First-principles data

[rev-vdW-DF2] Bi3SeS3 (P21/m, #11), (010) surface plane, 5.7 Å film (remark: doubtful: it includes the strain energy of another functional's geometry): surface formation energy = 0.5 J m-2
[MACE-MPA-0 (machine-learned potential)] ZrFeRhGa (F-43m, #216), (110) surface plane, 4.3 Å film: surface formation energy = 1.6 J m-2
[PBEsol] Ba2NH (P-3m1, #164), (11-20) surface plane, 3.9 Å film: surface formation energy = 0.4 J m-2
[LDA] YPtP (P-6m2, #187), (11-20) surface plane, 6.1 Å film (remark: doubtful: it includes the strain energy of another functional's geometry): surface formation energy = 1.7 J m-2
[HISS] Y2NO (R-3m, #166), (11-20) surface plane, 10.2 Å film (remark: doubtful: it includes the strain energy of another functional's geometry): surface formation energy = 1.9 J m-2
[HSE06] CuCd2GaS4 (Cm, #8), (010) surface plane, 7.8 Å film: surface formation energy = 0.3 J m-2
[r2SCAN] Ti3Te (Pm-3m, #221), (111) surface plane, 7.1 Å film: surface formation energy = 1.4 J m-2
[MACE-MPA-0+D3(BJ) (machine-learned potential)] B2CS (I-42d, #122), (110) surface plane, 5.8 Å film: surface formation energy = 1.1 J m-2
[PET-OMat-S (machine-learned potential)] Pt8Ga (I4/mmm, #139), (110) surface plane, 11.7 Å film: surface formation energy = 1.8 J m-2
[SevenNet-l3i5 (machine-learned potential)] RhNi3 (I4/mmm, #139), (100) surface plane, 3.5 Å film: surface formation energy = 1.6 J m-2
[r2SCAN] inverse Heusler Mn2FeAl (F-43m, #216), (110) surface plane, 6.0 Å film (remark: doubtful): surface formation energy = 1.6 J m-2
[HSE06] Ca3N2 (C2/m, #12), (100) surface plane, 12.1 Å film: surface formation energy = 0.9 J m-2
[optB88-vdW] FePd6Zn5 (C2/m, #12), (100) surface plane, 6.5 Å film (remark: doubtful: it includes the strain energy of another functional's geometry): surface formation energy = 1.5 J m-2
[WC] YZrHCl (R3m, #160), (11-20) surface plane, 7.0 Å film (remark: doubtful: it includes the strain energy of another functional's geometry): surface formation energy = 0.8 J m-2
[PET-OMat-S (machine-learned potential)] La3Cr2N6 (I4/mmm, #139), (101) surface plane, 3.7 Å film: surface formation energy = 0.9 J m-2
[r2SCAN] KHoS2 (R-3m, #166), (11-20) surface plane, 4.0 Å film (remark: not the ground state): surface formation energy = 0.6 J m-2